{"compound": "Os (osmium)", "space_group": "P63/mmc, no. 194", "system": "substitutional indium impurity", "method": "optB86b-vdW on r2SCAN geometries", "remark": "not checked against measurements", "In defect formation energy (reference: elemental bulk In) [eV]": 2.13}
{"compound": "gaseous Pt(CO)3(PMe3)⁺", "system": "doublet, cation of: tricarbonyl(trimethylphosphine)platinum", "method": "ωB97X-D3(BJ)", "highest Hirshfeld spin density on any one CO ligand": 0.17, "Hirshfeld spin on the P(CH3)3 fragment": 0.14}
{"compound": "beta-trisilicon tetranitride", "system": "cerium-on-silicon substitution", "method": "DFT-r2SCAN", "displacement of Ce from the lattice site in charge state -2 [Å]": 2.31}
{"compound": "CH on the Al/Co-terminated (110) surface of CoAl at an initial CO coverage of 4.4 nm⁻²", "system": "A = 0.91 nm²", "method": "optB88-vdW//rev-vdW-DF2", "remark": "the same calculation in rev-vdW-DF2 missed its lab check on clean surfaces", "formation energy relative to CH4(g) and H2(g) [eV]": 1.16, "E_ads − E_ads(clean surface), positive if weaker [eV]": 0.23}
{"compound": "a Ga dangling bond (backed by three N) near the interface of Al2O3 on Al0.25Ga0.75N(0001)", "system": "0.9 Å into the Al0.25Ga0.75N from interface 1, the Ga face, (0001), of Al0.25Ga0.75N against Al2O3, total charge 0, reaction: Ga-H + NH3 → Ga-NH2 + H2", "method": "DFT-HSE06", "remark": "one path at one site in one model; an end point may not be fully relaxed; the path dips below its start; not checked against measurements", "forward activation energy [eV]": 0.71, "reaction energy, ΔE [eV]": 0.07}
{"compound": "elementary step Ni(CH2CHCH2)2* → Ni(CH2CHCH2)* + CH2CHCH2* over the Si termination of NiSi2(111) in the presence of preadsorbed nickel (15.6 atoms/nm²)", "system": "A = 1.15 nm²", "method": "r2SCAN+rVV10//rev-vdW-DF2", "remark": "this method puts whole depositions too far uphill; an adsorbed state may be short-lived", "reaction energy for separately adsorbed reactants and products [eV]": -0.11}
{"compound": "gallium zinc oxide (amorphous, 1 Ga per 5 Zn)", "system": "metal atom (of those within 4 Å) whose 1s level changes most at interstitial H (charge +1)", "method": "r2SCAN ΔSCF", "remark": "not checked against measurements; a learned potential made the glass; without the cell's charged background, about 0.2 eV higher per unit of positive charge; some sites include a lasting rearrangement of the glass", "average Ga 2p chemical shift at 6 gallium sites from the mean gallium binding energy in the defect-free film [eV]": 0.32, "minimum Ga 2p core-level binding-energy shift over 6 Ga sites (relative to the Ga mean in the defect-free film) [eV]": -0.18, "ΔBE(Ga 2p) relative to the Ga mean in the defect-free film (max of 6 Ga sites) [eV]": 0.66, "average Zn 2p chemical shift at 22 zinc sites from the mean zinc binding energy in the defect-free film [eV]": 0.19, "minimum Zn 2p core-level binding-energy shift over 22 Zn sites (relative to the Zn mean in the defect-free film) [eV]": -0.48, "ΔBE(Zn 2p) relative to the Zn mean in the defect-free film (max of 22 Zn sites) [eV]": 0.86}
{"compound": "loss of one H atom from adsorbed CH3CC to the surface, forming CH2CC* and H*, on Al-terminated Ni2Al3(10-11)", "method": "harmonic transition-state theory on RPBE//rev-vdW-DF2", "lg(k_fwd/s⁻¹) at 200 °C": 1.3, "lg(k_fwd/s⁻¹) at 300 °C": 3.2, "lg(k_fwd/s⁻¹) at 400 °C": 4.6, "log10 of the site-normalized backward rate constant in s⁻¹ at unit coverages, 300 °C": 3.5}
{"compound": "lone O ad-atom directly on TiC(100), with no layer in between", "method": "transition-state theory on r2SCAN+rVV10", "remark": "this method missed its lab check on barriers", "adatom hop rate per path along the easy diffusion direction at 25 °C [s⁻¹]": 4.4e-12, "adatom hop rate per path along the easy diffusion direction at 100 °C [s⁻¹]": 3.4e-07, "adatom hop rate per path along the easy diffusion direction at 250 °C [s⁻¹]": 0.13, "adatom hop rate per path along the easy diffusion direction at 400 °C [s⁻¹]": 160}
{"compound": "non-crystalline As2Se3", "system": "reaction As-As + HF → As-F + H-As of one molecule with one As-As bond, typical single bond, r = 2.46 Å, attacked As (2 Se, 1 As), leaving As (2 Se, 1 As, at 88° and 105° to the bond)", "method": "r2SCAN on r2SCAN+rVV10 geometries", "remark": "not checked against measurements; a learned potential made the glass", "E(pre-reaction complex) − E(empty glass) − E(free molecule) [eV]": -0.30}
{"compound": "amorphous Ga2O3", "system": "O atom (of a hydroxyl; neighbours Ga at 1.89 Å (which has 4 O), Ga at 2.05 Å (5 O); H at 0.985 Å; 0.99 Å from the defect) at interstitial H (charge -1; as a hydroxyl; nearest metals Ga at 2.3 Å, Ga at 2.3 Å, Ga at 2.4 Å, Ga at 2.5 Å and Ga at 2.9 Å)", "method": "LAK on r2SCAN geometries", "remark": "such values missed their lab check; a learned potential made the glass; metals trap two of the electrons; includes a lasting rearrangement of the glass; the sign means little, as η is near 1", "¹⁷O quadrupole coupling constant (C_Q) [MHz]": 5.46, "asymmetry η_Q of the quadrupole coupling tensor": 0.96}
{"compound": "atomic F adsorbed on Al-terminated γ-TiAl(110) precovered with 21.2 F per nm²", "system": "A = 1.37 nm²", "method": "optB88-vdW//rev-vdW-DF2", "remark": "the same calculation in rev-vdW-DF2 missed its lab check on clean surfaces; the surface itself rearranges; an adsorbed state may be short-lived; the layer has a lower arrangement that the search missed; may include a further rebuilding of the surface; the layer is metastable", "E_ads (negative if bound) [eV]": -6.46}
{"compound": "m-hafnium(IV) oxide", "system": "pair made of a tungsten-on-hafnium substitution and the oxygen self-interstitial, spin-1/2 center with charge -1 and roughly C1 symmetry", "method": "r2SCAN on HSE06 geometries", "net spin magnetization summed over all Hf sites [electrons]": 0.03, "net spin magnetization summed over all O sites [electrons]": 0.22, "net spin magnetization summed over all W sites [electrons]": 0.75}
{"compound": "non-crystalline GeO2", "system": "reaction Ge-O + CH3OH → Ge-OCH3 + H-O of one molecule with one Ge-O bond, lowest value found among bonds of this type", "method": "r2SCAN+rVV10", "remark": "barely checked against measurements; a learned potential made the glass; probably about 0.2 eV too low, to judge by coupled cluster on molecules; the attacked bond doesn't fully break", "TS energy (relative to the isolated molecule and bare glass) [eV]": -0.26}
{"compound": "2H-tungsten(IV) selenide", "system": "chlorine-on-selenium substitution, total magnetic moment 0 μB for q = +1 and 1 μB for q = 0", "method": "DD-r2SCAN + one-dimensional multiphonon theory with HSE06 coupling", "remark": "from an extrapolated curve; near or past the s-wave limit, so it only shows fast capture; such values missed their lab check badly, and real capture can be far faster", "direct multiphonon electron capture cross-section at 300 K, charge state +1 [cm²]": 4.2e-13}
{"compound": "Si0.5Ge0.5(100), with OH on each dimer's Si and H on its Ge, on alternate sides of the row", "system": "reaction O-H* + InMe3 → O-InMe2* + CH4 (first ligand exchange), 1.22 nm² cell", "method": "transition-state theory on r2SCAN+rVV10", "remark": "this method missed its lab check on barriers; one random arrangement of the alloy", "log10 of the rate constant in s⁻¹ from the adsorbed state at 300 °C": 7.3, "log10 of the rate constant in s⁻¹ from the adsorbed state at 400 °C": 8.1}